## amorphous form of InGaZnO₄, Ga atom (bonded to 5 O; 3.02 Å from the defect) at interstitial H (charge +1; as a hydroxyl; nearest metals In at 2.6 Å, In at 2.7 Å, Ga at 3.0 Å, Ga at 3.0 Å and Zn at 3.4 Å)
LAK on r²SCAN geometries results
remark: such values missed their lab check; a learned potential made the glass
quadrupole coupling C_Q of ⁷¹Ga: 13.3 MHz

## amorphous In-Ga-Zn oxide (In:Ga:Zn = 2:1:2), In atom (bonded to 6 O; 3.73 Å from the defect) at an O vacancy (charge +2; the missing O was bonded to 2 In and 2 Zn; nearest metals Zn at 1.8 Å, In at 2.3 Å, Zn at 2.9 Å, In at 2.9 Å and Zn at 3.2 Å)
r2SCAN results
remark: not checked against measurements; a learned potential made the glass; without the cell's charged background, about 0.2 eV higher per unit of positive charge; with the core hole its sign may differ
initial-state In 1s binding-energy shift (relative to its element's mean in the defect-free film): -0.15 eV
initial-state In 1s binding-energy shift (relative to the same atom without the defect): -0.16 eV

## intermediate formed when IrF₆ undergoes gas-phase ligand exchange with SiCl₄ to yield IrClF₅ and SiCl₃F, quartet, whose only reacting bonds are the old Ir-F and the new Si-F
ωB97X-D3(BJ) results
Ir-F distance (bond that the reaction breaks): 2.14 Å
Ir-F Mayer bond order (bond that the reaction breaks): 0.22
Si-Cl distance (bond that the reaction breaks): 3.83 Å
Si-Cl Mayer bond order (bond that the reaction breaks): 0.03
Ir-Cl distance (bond that the reaction forms): 3.89 Å
Ir-Cl Mayer bond order (bond that the reaction forms): 0.00

## single Ta adatom on hydroxylated α-Al2O3(0001), with 15.3 bridging OH per nm², non-reacted adsorption configuration
rev-vdW-DF2 results
remark: the same calculation in r2SCAN+rVV10 missed its lab check; rests on an intact structure that is metastable against reacting with the surface
binding energy against the free atom (positive if bound): 1.46 eV